DFT results

Al (space group Fm-3m, No. 225), under a constant hydrostatic pressure of 4 GPa, in tension along [111], other stresses relaxed, stress and strain counted from the hydrostatic state by r²SCAN (remark: past the first instability in r2SCAN) -> smallest aluminum–aluminum separation at maximum stress between atoms that were neighbours at zero strain 2.69 Å, d_max(Al–Al) at peak stress over the neighbour pairs of the undeformed lattice 3.24 Å